First-principles data

bare W(110) surface, reaction Ru(EtCp)2 → C14H17Ru* + H* (by C-H scission; Ru(EtCp)2 = bis(ethylcyclopentadienyl)ruthenium) at a full inhibitor layer of aniline (bound by aniline → C6H6N* + ½ H2; 2.7 per nm²), less one molecule per cell,, 1.48 nm² cell by r2SCAN+rVV10 (remark: not checked against measurements; a higher saddle may lie on the way; a spectator ligand has slipped on or left its metal; an unconfirmed saddle) → transition-state energy (relative to the separated reactants) -0.28 eV, activation barrier (from the adsorbed state) 0.84 eV, shift of the transition-state energy by the inhibitor (inhibited less uninhibited surface, each at its best site) 3.74 eV
β-Si3N4(0001) with 6.0 OH and 6.0 NH per nm², carrying the product of Ru(chd)(CO)3 → Ru(chd)(CO)2* + CO, reaction Ru(chd)(CO)2* + H2 → RuH(CO)2(chd·H)* (and then RuC8H10O2 leaves to the gas), 1.50 nm² cell, gas at 10 Pa by transition-state theory on ωB97M-V//r2SCAN+rVV10 (remark: not checked against measurements; a higher saddle may lie on the way; a lower path may exist; an unconfirmed saddle; an upper limit; the adsorbed and transition states count from slightly different forms of the surface; the reference surface relaxed to a lower form; the saddle may be that of another motion; the slab has a lower form; with estimated vibrations) → log10 of the net rate per site in s⁻¹, ignoring competing reactions (150 °C) -8.1, log10 of the net rate per site in s⁻¹, ignoring competing reactions (250 °C) -5.9, log10 of the net rate per site in s⁻¹, ignoring competing reactions (350 °C) -4.5, log10 of the net rate per site in s⁻¹, ignoring competing reactions (450 °C) -3.4
(0001) facet of wurtzite-type ZnO bearing 5.6 bridging hydroxyl (OH) groups per square nanometer, reaction [C4H9S]* + MoO2Cl2 → Cl* + [C4H9S]MoO2Cl at a full inhibitor layer of butanethiol (bound by BuSH + OH* → C4H9S* + H2O; 5.5 per nm²), less one molecule per cell,, 1.44 nm² cell by optB88-vdW//r2SCAN+rVV10 (remark: not checked against measurements; from a constrained structure, not a true saddle; the polar slab has an unscreened field; the top may be a constrained point on the way into the layer) → transition-state energy (relative to the separated reactants) 0.27 eV
α-cristobalite SiO2(101) with 4.9 OCH3 per nm², reaction RuO4 → RuO4* (with its Ru=O added across a bond of the surface's Si, which opens), 1.63 nm² cell by r2SCAN+rVV10 → Ru-O distance at the transition state (a bond that the reaction forms) 2.03 Å, O-Si distance at the transition state (a bond that the reaction forms) 1.68 Å, O-Si distance at the transition state (a bond that the reaction breaks) 2.24 Å, lower bound on the transition state's imaginary frequency 46 cm-1
native copper oxide modeled as Cu2O(100) with 5.6 bridging OH nm⁻², reaction Ru(cymene)(chd) → C16H21Ru* + H* (by C-H scission, and then H2O leaves to the gas, taking the surface's OH with it; Ru(cymene)(chd) = (1,3-cyclohexadiene)(p-cymene)ruthenium), 1.43 nm² cell by HSE06-D3(BJ)//r2SCAN+rVV10 (remark: r2SCAN+rVV10 missed its lab check on barriers; a lower path may exist) → transition-state energy (relative to the separated reactants) 0.29 eV
Si(100)-(2×1), with one H on each dimer atom, bis(acetylacetonato)dicarbonylruthenium adsorbed, 2.36 nm² cell by transition-state theory on optB88-vdW//r2SCAN+rVV10 (remark: not checked against measurements) → log10 of the rate constant of molecular desorption in s⁻¹ (150 °C) 10.6, log10 of the rate constant of molecular desorption in s⁻¹ (250 °C) 12.2
amorphous Al2O3 with 7.2 OH/nm², bis(acetylacetonato)dioxomolybdenum adsorbed on a full inhibitor layer of (dimethylamino)trimethylsilane (bound by SiMe3(NMe2) + H* → SiC3H9* + C2H7N; 2.7 per nm²), less one molecule per cell,, 1.11 nm² cell by transition-state theory on r2SCAN+rVV10 (remark: not checked against measurements; crowded by its periodic images; one patch of a glass that a learned potential made; the slab has a lower form; with estimated vibrations) → Arrhenius activation energy of molecular desorption (250 °C) 1.52 eV, log10 of the prefactor of molecular desorption in s⁻¹ (250 °C) 20.7, log10 of the rate constant of molecular desorption in s⁻¹ (150 °C) 2.6, log10 of the rate constant of molecular desorption in s⁻¹ (250 °C) 6.1, log10 of the rate constant of molecular desorption in s⁻¹ (350 °C) 8.4
O-MoO2(acac)*-modified a-TiO2 (4.1 OH per square nanometre), the chemisorbed product of O-H* + MoO2(acac)2 → O-MoO2(acac)* + Hacac, reaction MoO2(acac)* + H2 → MoHO2* + Hacac, 1.46 nm² cell, gas at 10 Pa by transition-state theory on ωB97M-V//r2SCAN+rVV10 (remark: not checked against measurements; one patch of a glass that a learned potential made; the precursor's own reaction is doubtful) → Arrhenius activation energy of desorption of the gaseous product (250 °C) 1.21 eV, log10 of the rate constant of desorption of the gaseous product in s⁻¹ (250 °C) 6.5
amorphous HfO2 with 6.7 OH per nm², (cyclopentadienyl)tris(dimethylamido)hafnium adsorbed on a full inhibitor layer of benzotriazole (bound by benzotriazole + OH* → C6H4N3* + H2O; 4.2 per nm²), 1.19 nm² cell by r2SCAN+rVV10 (remark: not checked against measurements; one patch of a glass that a learned potential made) → molecular adsorption energy (negative if bound) -0.95 eV
bare Ir(111), tricarbonyl(trimethylenemethane)ruthenium adsorbed on a full inhibitor layer of (dimethylamino)trimethylsilane (bound by SiMe3(NMe2) → SiC5H14N* + ½ H2; 1.9 per nm²), 1.59 nm² cell by rev-vdW-DF2//r2SCAN+rVV10 (remark: not checked against measurements; it binds more strongly between the inhibitors) → molecular adsorption energy (negative if bound) -0.53 eV
amorphous MoO3 with 4.1 OH/nm² (model of the native oxide on Mo), reaction Ru(EtCp)(dmpd) → RuC14H20* (in which its Ru-C bond parts; Ru(EtCp)(dmpd) = (2,4-dimethylpentadienyl)(ethylcyclopentadienyl)ruthenium), 1.46 nm² cell by rev-vdW-DF2//r2SCAN+rVV10 (remark: r2SCAN+rVV10 missed its lab check on barriers; a spin crossing wasn't calculated; an approximate top, which may be no true saddle; its electronic state is in doubt; one patch of a glass that a learned potential made; the path was followed in a higher electronic state) → transition-state energy (relative to the separated reactants) -0.59 eV
bare Cu(111), reaction Ru(tmm)(CO)3 → Ru(CO)3* + tmm* (Ru(tmm)(CO)3 = tricarbonyl(trimethylenemethane)ruthenium), 0.88 nm² cell by r2SCAN+rVV10 (remark: not checked against measurements) → reaction energy (from the separated reactants to the adsorbed products) -1.66 eV
bare Pt(111) surface, reaction Ru(acac)3 → Ru(acac)2* + acac* (Ru(acac)3 = tris(acetylacetonato)ruthenium), 1.67 nm² cell, gas at 10 Pa by transition-state theory on rev-vdW-DF2//r2SCAN+rVV10 (remark: this method missed its lab check on sticking probabilities; a higher saddle may lie on the way; a structure isn't fully relaxed; its electronic state is in doubt; the adsorbed molecule has a nearly broken bond; the product can fall back, so it assumes a further step that takes 1 s; the saddle may be that of another motion) → log10 of the net rate per site in s⁻¹, ignoring competing reactions (150 °C) -1.8, log10 of the net rate per site in s⁻¹, ignoring competing reactions (250 °C) -1.4, log10 of the net rate per site in s⁻¹, ignoring competing reactions (350 °C) -1.3, log10 of the net rate per site in s⁻¹, ignoring competing reactions (450 °C) -3.1
F-terminated TiN(111) (a full F monolayer on the sites of the next N layer), MoO2Cl2 adsorbed, 0.93 nm² cell, gas at 10 Pa by transition-state theory on rev-vdW-DF2//r2SCAN+rVV10 (remark: not checked against measurements; includes a rearrangement of the surface) → log10 of the equilibrium fractional coverage by the intact molecule, ignoring reactions (250 °C) -13.7
Mo(110), with half a layer of O in threefold hollows (2×1), bis(ethylcyclopentadienyl)ruthenium adsorbed on a full inhibitor layer of butanethiol (bound by BuSH → C4H9S* + ½ H2; 5.0 per nm²), less one molecule per cell,, 1.82 nm² cell by rev-vdW-DF2//r2SCAN+rVV10 (remark: not checked against measurements; a better pose may have been missed; the reference layer relaxed to a lower form) → molecular adsorption energy (negative if bound) -0.57 eV
bare Ru(0001) surface, reaction Ir(MeCp)(chd) → Ir(MeCp)* + chd* (Ir(MeCp)(chd) = (1,3-cyclohexadiene)(methylcyclopentadienyl)iridium), 1.01 nm² cell, gas at 10 Pa by transition-state theory on rev-vdW-DF2//r2SCAN+rVV10 (remark: this method missed its lab check on sticking probabilities; crowded by its periodic images; the adsorbed molecule has a nearly broken bond; the saddle covers only part of the step; with estimated vibrations) → log10 of the rate constant of the reaction from the adsorbed state in s⁻¹ (250 °C) 0.2
amorphous Ta2O5 with 4.7 OH/nm², reaction MoCl5 → MoCl4* + Cl* at a full inhibitor layer of butanethiol (bound by BuSH + OH* → C4H9S* + H2O; 3.1 per nm²), less one molecule per cell,, 1.27 nm² cell by optB88-vdW//r2SCAN+rVV10 (remark: not checked against measurements; in the adsorbed product the ligand only bridges to the surface; one patch of a glass that a learned potential made; other bonds change too; the inhibitors move aside, over an unknown barrier; the slab has a lower form) → reaction energy (from the separated reactants to the adsorbed products) -1.41 eV
Ge(100) (2×1) reconstructed surface with every dimer atom capped by one H, reaction Ge-H* + MoOCl4 → Ge-Cl* + MoHOCl3, 1.28 nm² cell by HSE06-D3(BJ)//r2SCAN+rVV10 (remark: not checked against measurements) → reaction energy (from the separated reactants to the adsorbed products) -0.84 eV, reaction energy (from the separated reactants to the separated products) -0.28 eV, desorption energy of the gaseous product 0.57 eV
wurtzite CoO(0001) with 5.7 bridging OH per nm² (a model of native cobalt oxide), reaction O-[C6H11]* + Hf(NMe2)4 → O-Hf(NMe2)3* + [C6H11]NMe2* (Hf(NMe2)4 = tetrakis(dimethylamido)hafnium) at a full inhibitor layer of 3-hexyne (bound by hexyne + H* → C6H11*; 2.8 per nm²), less one molecule per cell,, 1.40 nm² cell by rev-vdW-DF2//r2SCAN+rVV10 (remark: not checked against measurements; this method nearly closes the oxide's gap) → reaction energy (from the separated reactants to the adsorbed products) -0.42 eV
NH2/OH/NH-terminated amorphous Si2N2O (1.7, 3.4 and 3.4 groups/nm², respectively), reaction O-H* + Hf(OtBu)4 → O-Hf(OtBu)3* + tBuOH (Hf(OtBu)4 = tetrakis(tert-butoxo)hafnium), 1.18 nm² cell by rev-vdW-DF2//r2SCAN+rVV10 (remark: r2SCAN+rVV10 missed its lab check on barriers; a lower, reacted state exists; crowded by its periodic images; its edge-sharing tetrahedra may be unusually reactive; one patch of a glass that a learned potential made; the slab has a lower form) → activation barrier (from the adsorbed state) 0.32 eV
monoclinic ZrO2(-111), hydroxylated (4.5 bridging OH per nm²), reaction O-H* + Ru(C6H6)(chd) → O-Ru(C6H6)(chd·H)* (Ru(C6H6)(chd) = (benzene)(1,3-cyclohexadiene)ruthenium), 1.33 nm² cell by ωB97M-V//r2SCAN+rVV10 (remark: r2SCAN+rVV10 missed its lab check on barriers; a lower path may exist; the saddle may be that of another motion) → activation barrier (from the adsorbed state) 1.22 eV, transition-state energy (relative to the separated reactants) 0.11 eV
bare Co(0001), reaction CoCp2 → Co(C5H5)* + C5H5* (CoCp2 = bis(cyclopentadienyl)cobalt) at a full inhibitor layer of butanethiol (bound by BuSH → C4H9S* + ½ H2; 6.1 per nm²), 1.47 nm² cell by optB88-vdW//r2SCAN+rVV10 (remark: not checked against measurements; a surface atom is drawn up, over an unknown barrier; from a constrained structure, not a true saddle) → transition-state energy (relative to the separated reactants) 4.13 eV, shift of the transition-state energy by the inhibitor (inhibited less uninhibited surface, each at its best site) 4.96 eV
clean (110)-oriented NiAl surface, reaction [C4H9S]* + MoO2Cl2 → Cl* + [C4H9S]MoO2Cl at a full inhibitor layer of butanethiol (bound by BuSH → C4H9S* + ½ H2; 6.5 per nm²), 0.92 nm² cell, gas at 10 Pa by transition-state theory on r2SCAN+rVV10 (remark: not checked against measurements; a lower path may exist; an inhibitor lifts off the surface, over an unknown barrier; from a constrained structure, not a true saddle; includes a rearrangement of the surface; the top may be a constrained point on the way into the layer; with estimated vibrations) → Arrhenius activation energy of the reaction from the adsorbed state (400 °C) 1.42 eV, log10 of the prefactor of the reaction from the adsorbed state in s⁻¹ (400 °C) 11.6, log10 of the rate constant of the reaction from the adsorbed state in s⁻¹ (400 °C) 0.9, log10 of the reaction probability per collision (400 °C) -11.9
amorphous WO3 with 4.1 OH per nm² (a model of tungsten's native oxide), carrying the product of O-H* + Ru(dmpd)2 → O-Ru(dmpd)* + Hdmpd, reaction Ru(dmpd)* + H2 → RuH* + Hdmpd, 1.46 nm² cell by rev-vdW-DF2//r2SCAN+rVV10 (remark: not checked against measurements; one patch of a glass that a learned potential made; the precursor's own reaction is doubtful) → activation barrier (from the adsorbed state) 0.33 eV, transition-state energy (relative to the separated reactants) -0.12 eV, reaction energy (from the separated reactants to the adsorbed products) -0.29 eV